Computed values

alpha-quartz SiO2 (space group P3221), interstitial B, net spin 1 μB at charge 0 and 0 μB at charge -1, in a metastable form at charge 0 / r2SCAN (remark: one charge is never the lowest (negative U); one vibration describes it poorly; such barriers missed their lab check, and real ones can be far lower) / classical hole capture barrier at charge -1 from the configuration coordinate diagram: 2.12 eV / Eb (Marcus), hole capture, q = -1: 0.59 eV
aqueous cleavage of the Si-Si bond of SiF-Si at a corner of a ten-atom cage cut from silicon and capped with H, as on a (111) face (a cluster model of silicon) by water (helped by H3PO4), 3 further explicit waters, etchant at 1 mol/L, associative path / ωB97M-V/SMD//B3LYP-D4 (remark: this method missed its lab check) / Δ‡G at 25 °C (greatest increase from the reactants or any preceding local minimum): 107.0 kJ/mol / common logarithm of the transition-state theory (TST) rate per bond per second in 1 molar etchant at 25 °C: -6.0 / per-bond log_10(k_TST/L mol⁻¹ s⁻¹) at 25 °C in the dilute limit: -6.0
gas-phase reaction between Rh(hfac)(CO)2 and AlCl3 that forms RhCl(CO)2 and Al(hfac)Cl2, hfac: hexafluoroacetylacetonate / PW6B95-D3(BJ)//ωB97X-D3(BJ) (remark: not checked against measurements) / heat of reaction ΔH at 298 K: -27.8 kJ/mol
otherwise H-covered Si(001)-2×1, band of the Si-H stretch of SiH3 bonded to Si (mixed with the Si-H stretch of SiH3 bonded to C; one mode per cell) at the reacting site after the step Si2H6(g) → SiH3* + SiH3* (at the two atoms of one dimer (bare Si and bare C)), 2.4 nm² cell / rev-vdW-DF2 (remark: the product may have lower forms) / harmonic frequency: 2135 1/cm
substitutional Cu on the Ni site at the Σ7(321)[-111] symmetric tilt grain boundary in CsCl-type NiAl, 1.09 solute atoms per nm² / LAK + Landauer transport (remark: the same calculation in r2SCAN missed its lab check on pure metals' clean boundaries; may not be converged) / additional specific resistance due to the solute: 0.019 fΩ m² / specific resistance: 0.810 fΩ m² / mean electron reflectance: 45.8 % / area-normalized Landauer conductance: 0.5653 ×10¹⁵ S/m²
dissociation of adsorbed H2 into 2 H adatoms on Mo(110) with NH preadsorbed at 12.5 nm⁻², 1.12 nm² cell / RPBE//rev-vdW-DF2 / activation energy (Ea) relative to the adsorbed reactant state: 0.24 eV / transition-state energy relative to the separately adsorbed products: 0.68 eV / saddle-point energy with respect to the gaseous reactant: 0.25 eV
second transition state in the aqueous cleavage of the Ge-O bond of Ge(OH)3-OH by HF, 3 further explicit waters, etchant at 1 mol/L, associative path; at this point: H transfer / ωB97M-V/SMD//B3LYP-D4 / Wiberg bond index of the Ge–O bond to the leaving group: 0.50
titanium aluminum nitride (TiAlN2) (space group I4_1/amd), one Cl atom captured by the Al monovacancy, Cl next to 6 N and 3 Ti and 1 Al, one Ti atom moved from its own site to a site of Al / r2SCAN / lowest of the three local vibrational mode energies of Cl (host atoms fixed): 40 meV / Cl LVM energy (middle of 3 modes, fixed host): 42 meV / highest vibrational mode energy ħω of Cl (host atoms fixed): 53 meV
diamond(111) fully terminated by H, one H per top-layer C atom, ordered monolayer of the alkene C20H40 (C-H* + R-CH=CH2 → C-CH2CH2R*, R = octadecyl), 5.21 molecules per nm², 2 per cell / BEEF-vdW on rev-vdW-DF2 geometries (remark: not checked against measurements) / monolayer formation energy per molecule from the uncoated substrate and the vapor (negative values favorable): -1.11 eV
vacuum-separated Hf0.5Zr0.5O2 (111) slab containing 6 cation planes and constructed from the non-centrosymmetric orthorhombic structure (space group Pca2_1), polar axis c, Hf and Zr in alternate planes, with 1 × (OH⁻ added on the positive face and H⁺ added on the negative face), doped with 1 Si for Hf per 45 Å² cell, dopants in the outermost cation layer at the polarization's negative face / one-shot HSE06 on r2SCAN+rVV10 orbitals and geometries (remark: not checked against measurements; includes a lasting rearrangement of the host; sensitive to the arrangement of H; the k-mesh can miss a band edge) / ionization potential E_vac − E_VBM at the positively polarized surface: 7.34 eV / ionization energy of the negative polar surface: 7.60 eV / EA of the positively polarized surface: 2.28 eV / electron affinity E_vac − EC on the side with negative bound polarization charge: 2.54 eV / calculated energy band gap (counting any surface states): 5.06 eV
non-crystalline In–Ga–Zn oxide with [In]:[Ga]:[Zn] = 1:3:2, Ga atom (bonded to 5 O; 3.29 Å from the defect) at interstitial H (charge -1; as H on metal; nearest metals In at 1.9 Å, Ga at 1.9 Å, Zn at 2.0 Å, Ga at 3.1 Å and Ga at 3.3 Å) / r2SCAN (remark: such values missed their lab check; a learned potential made the glass; usually not the lowest form at this charge) / nuclear quadrupole coupling constant C_Q of ⁷¹Ga: 20.6 MHz / quadrupole asymmetry parameter η: 0.75
hydroxyl-covered monoclinic ZrO2(-111) with a bridging OH density of 4.5 × 10¹⁴ cm⁻², N atom (bonded to 2 C and Si, and to Zr of the surface) of intact adsorbed SiH2(NEt2)2, coverage 0.75 per nm² / PBEsol ΔSCF on r2SCAN+rVV10 geometries (remark: not checked against measurements; a bond of the surface opens) / ΔBE(N 1s) relative to N bonded to 2 C and Si in vapor-phase SiH2(NEt2)2: -0.47 eV
BCl3 on H-covered GaN(0001) where H occupies 3/4 of the top-layer Ga atoms, coverage 0.95 per nm², intact / r2SCAN+rVV10 (remark: not checked against measurements; the slab has an unscreened polarization field; a bond of the surface opens) / electronic adsorption energy ΔE_ads, exothermic negative: -1.81 eV
monoclinic HfO2 (space group P21/c), Sn on Hf's site next to Ta on Hf's site, charge 0, spin 1/2, about C1 symmetry, nucleus: Ta with 7 O at 1.92 to 2.21 Å, part of the defect, 3.45 Å from the atom with the most spin / DD-PBE0 on HSE06 geometries (remark: transition-metal guests' couplings missed their lab check; this charge is never the stable one; much of the isotropic part may be the PAW potential's error; the PAW potential made test molecules' isotropic parts too large; the orbital term is left out, and may be large; the isotropic part lacks core polarization) / isotropic part a_iso of the ¹⁸¹Ta hyperfine tensor: -76.8 MHz
non-crystalline In–Ga–Zn oxide with [In]:[Ga]:[Zn] = 1:4:1, Zn atom (neighbours O at 1.91, 2.18, 2.34 and 2.38 Å; H at 1.72 Å; nearest metal Ga at 2.97 Å; 1.72 Å from the defect) at an O vacancy holding one H (charge -1; as H on metal; the missing O was bonded to 1 In, 1 Ga and 1 Zn; nearest metals Zn at 2.2 Å, Ga at 2.2 Å, In at 2.5 Å, Ga at 2.8 Å and Zn at 3.1 Å) / LAK ΔSCF on r2SCAN geometries (remark: not checked against measurements; a learned potential made the glass; it may ionize in a larger cell; metals trap two of the electrons, and in HSE06 such forms are almost never as stable as charge +1; without the cell's charged background, about 0.2 eV higher per unit of positive charge) / XPS chemical shift ΔEb of the Zn 2p level relative to its mean in the defect-free film: 0.55 eV
iridium oxide (space group P4_2/mnm), germanium-for-iridium substitution (Ge_Ir), rich limits set by the pure elements or spontaneous vacancies, ignoring other compounds / RPBE on r2SCAN geometries (remark: not checked against measurements) / solution energy of Ge under Ir-rich conditions, relative to bulk Ge: -1.99 eV / solution energy of Ge under O-rich conditions, relative to bulk Ge: -3.82 eV
amorphous In-Ga-O with In:Ga = 1:5, O atom (neighbours Ga at 1.89 Å (which has 4 O), Ga at 1.92 Å (4 O), Ga at 1.94 Å (4 O)), defect-free, quenched sample 4, 1 eV broadening, energy scale calibrated to ZnO's measured peak / LAK with a full core hole on r2SCAN geometries (remark: not checked against measurements; a learned potential made the glass) / X-ray absorption cross-section σ at O K-edge peak 1 of 3: 1.36 Mb / O K-edge absorption cross section at the 2nd of 3 peaks: 0.81 Mb / O K-edge XANES peak cross-section (peak 3 of 3): 0.43 Mb
atomic Si adsorbed on the Al/Cu-terminated (001) surface of η2-CuAl (axis setting b < c < a), 1.23 nm² cell / RPBE//rev-vdW-DF2 (remark: not checked against measurements; at best metastable in rev-vdW-DF2) / ΔEf per adsorbate at 16.2 nm^-2 vs. SiH4(g) and H2(g), mean: 0.25 eV / ΔEf per adsorbate at 17.0 nm^-2 vs. SiH4(g) and H2(g), mean: 0.27 eV
AlN(0001) with NH2 on three in four of the top Al atoms and NH3 on the rest, one impact of a neutral 50 eV Ar atom, incident along the normal, on a line that passes 0.88 Å from H 0.5 Å above the top and 0.77 Å from H 0.3 Å above the top, slab at 0 K, depths below the host's highest atom, negative above it / r2SCAN molecular dynamics (remark: one trajectory, not a mean) / ΔPE at 27.8 fs: 19.52 eV / ΔPE at 38 fs: 26.76 eV / ΔPE at 64.9 fs: 34.30 eV / ΔPE at 136.7 fs: 25.92 eV / ΔPE at 182.7 fs: 24.56 eV / ΔPE at 210.2 fs: 23.90 eV
clean (010) face of orthorhombic NiSi (Pnma, shortest axis b), N atom (bonded to C and W, and to Si of the surface) of intact adsorbed W(NtBu)2(NMe2)2, coverage 0.44 per nm² / PBEsol ΔSCF on r2SCAN+rVV10 geometries (remark: its lab check passed, but had no case like this; the thin slab distorts; the surface is metastable, as it has a lower form; partly dissociated, with a bond stretched by over 18%) / N 1s core-level binding energy relative to EF (calibrated against one experimental peak): 397.64 eV
magnesium oxide, sodium-for-magnesium substitution (Na_Mg), charge 0, spin 1/2, about Cs symmetry, nucleus: Mg with 6 O at 2.02 to 2.13 Å, 2.13 Å from the atom with the most spin / PBEsol on HSE06 geometries (remark: HSE06, which gave the structure, may spread the hole too far; its structure isn't quite that of the measured centre) / ²⁵Mg quadrupolar coupling constant CQ: -0.69 MHz / Voronoi spin population of the atom: 0.003 electrons
non-crystalline In–Ga–Zn oxide with [In]:[Ga]:[Zn] = 1:1:4, Ga atom (bonded to 4 O; 3.72 Å from the defect) at an O vacancy holding one H (charge -1; as H on metal; the missing O was bonded to 1 Ga and 2 Zn; nearest metals Ga at 1.6 Å, Zn at 1.7 Å, Zn at 2.3 Å, Zn at 3.1 Å and Zn at 3.2 Å) / LAK on r2SCAN geometries (remark: such values missed their lab check; a learned potential made the glass; metals trap two of the electrons, and in HSE06 such forms are almost never as stable as charge +1) / nuclear quadrupole coupling constant C_Q of ⁷¹Ga: 11.5 MHz
reaction Ru(dmpd)2* → Ru(CH3C(CH2)CC(CH2)CH3)(dmpd)* + H* on Ru(10-11), dmpd: 2,4-dimethylpentadienyl / RPBE//rev-vdW-DF2 (remark: this method puts whole depositions too far uphill; close to its periodic image, so may depend on the cell's size) / ΔE_rxn (species adsorbed separately): -2.51 eV
C_O-H complex near the a-Al2O3/a-InGaZnO4 interface, 0.1 Å into the amorphous InGaZnO4 from interface 2 / r2SCAN (remark: one site in one model; one charge is only metastable; the glass itself may hold the carrier; the passivant doesn't stay bonded at the defect; includes a wider rearrangement of the stack; an unsure charge correction; its depth differs with its charge; the same calculation in HSE06 missed its lab check) / +5/+4 CTL referenced to the VBM of amorphous InGaZnO4: 2.36 eV
O vacancy with added N near the amorphous HfO2/amorphous SiO2 interface (model 2), 0.3 Å into the amorphous HfO2 from interface 1 / HISS (remark: one site in one model; a metastable level in HSE06; the same calculation in HSE06 missed its lab check) / +2/+1 CTL referenced to the VBM of amorphous HfO2: 1.67 eV
divanadium nitride (space group P-31m), vacancy-mediated osmium diffusion, on V's site, paired with a vacancy of V / PBEsol on r2SCAN geometries (remark: the same calculation in r2SCAN missed its lab check) / Ea for diffusion at constant cv: 2.58 eV
non-crystalline In–Ga–Zn oxide with [In]:[Ga]:[Zn] = 2:1:3, O atom (bonded to 4 Zn; 2.43 Å from the defect) at an O vacancy holding two H (charge 0; as two H on metals; the missing O was bonded to 2 In and 2 Zn; nearest metals In at 2.2 Å, In at 2.2 Å, Zn at 2.4 Å, Zn at 3.1 Å and Zn at 3.1 Å) / HSE06 on r2SCAN geometries (remark: such values missed their lab check; a learned potential made the glass) / C_Q (e²qQ/h) of ¹⁷O: 2.70 MHz
a-LaAlO3, one H2 molecule, at one cell's bottleneck, centred 1.73 Å from the nearest atom of the undisturbed glass, closest contact H to O 1.53 Å / r2SCAN on r2SCAN+rVV10 geometries (remark: not checked against measurements; a learned potential made the glass; bonds of the glass change; for the intact gas, which may also react with the glass; the gas reacts beyond the saddle) / bottleneck energy of the easiest permeation path through the glass, relative to the permeant in vacuum: 1.43 eV / diffusion energy barrier ΔE_diff (top of the easiest pathway through the glass, with the lowest-energy site as zero): 1.21 eV
reaction Co(iPr-dad)2* → Co(CH3CH(CH3)NCHCNCH(CH3)CH3)(iPr-dad)* + H* on Si-terminated CoSi2(111) precovered with 16.1 Si per nm², 1.49 nm² cell, iPr-dad: 1,4-diisopropyl-1,4-diazabutadiene / rev-vdW-DF2 (remark: this method missed its lab check on clean surfaces' barriers; the barrier may be too high, as the path starts above the reactants' lowest state; it binds differently on the clean surface) / transition-state destabilisation relative to the clean surface, both energies referenced to the gas (positive = less stable): 0.12 eV
H2* on Si-terminated Mo3Si(110) precovered with 14.8 Si*/nm², 1.35 nm² cell / optB88-vdW//rev-vdW-DF2 (remark: the same calculation in rev-vdW-DF2 missed its lab check on clean surfaces; the layer has a lower arrangement that the search missed) / adsorbate binding energy (negative = attractive): -0.09 eV
amorphous Ga-Zn oxide (Ga:Zn = 1:2), O atom (neighbours Zn at 1.95 Å (which has 3 O), Zn at 1.96 Å (4 O), Zn at 1.98 Å (5 O), Zn at 1.99 Å (4 O); 2.65 Å from the defect) at an O vacancy (charge 0; the missing O was bonded to 1 Ga and 3 Zn; nearest metals Zn at 1.4 Å, Ga at 1.7 Å, Zn at 1.9 Å, Zn at 2.4 Å and Zn at 3.4 Å) / r2SCAN with half a core hole (remark: such values missed their lab check; a learned potential made the glass) / O K-edge XANES onset shift (same atom, with defect minus without): -0.28 eV / change in oxygen K-edge X-ray absorption centroid energy from that of the same atom without the defect: -0.14 eV
2H-molybdenum disulphide, complex formed by a molybdenum monovacancy and a rhenium-for-molybdenum substitution (V_Mo–Re_Mo), 2H polytype, at the measured lattice, charge -1, atom: Re with 6 S at 2.36 to 2.39 Å, part of the defect / r2SCAN / ground-state q_Bader(Re): 0.86 e